With GGA-PBEsol, we obtain for tetragonal RbMgH$_{2}$F [P4/mmm, no. 123] (uniaxially strained by +0.75% along [110]) a lowest optical phonon at the zone centre (negative if imaginary) of 154.1 cm⁻¹, a mean electronic relative permittivity of 3.119 and a long-wavelength refractive index (mean over directions) of 1.766.

Calculations on tetragonal AgZn$_{2}$AlTe$_{4}$ [I$\bar{4}$2m, no. 121] (at a pressure of 1.5 GPa) with HSE yield a calculated band gap of 2.11 eV.

Calculations on tetragonal MgAg$_{2}$Cu [I4/mmm, no. 139] ((110)-plane biaxial strain: +2.4%) with HSE12s yield a volume of 17.1 Å³ per atom.

Calculations on BeHg2ZnTe4 [Pmm2] with r²SCAN (remark: without LO-TO splitting) yield a highest zone-center phonon of 411 cm⁻¹.

Calculations on tetragonal Ti$_{5}$Pt$_{3}$ [P$\bar{4}$m2, no. 115] with EAM (force field) yield a shear modulus (Hill average) of 33.18 GPa, a Young's modulus (Hill average) of 92.83 GPa, an elastic constant C11 of 258.7 GPa, an elastic constant C12 of 90.72 GPa, an elastic constant C13 of 101.5 GPa and an elastic constant C33 of 273.4 GPa.

Calculations on orthorhombic Sr$_{2}$NiCu [Amm2, no. 38] with GGA-PBEsol (remark: without LO-TO splitting) yield a highest zone-center phonon of 211 cm⁻¹.

Calculations on rhombohedral LaAlPAs [R3m, no. 160] (constrained to the TlAlPAs lattice) with r2SCAN+D3(BJ)-ATM yield a calculated band gap of 1.23 eV.

When Al3Ni2 (P-3m1) is measured, the formation enthalpy is -283 kJ/mol (δ, 298 K). With GGA-PBEsol, we obtain for delta-Al3Ni2 [P-3m1] a formation energy of -0.63 eV per atom.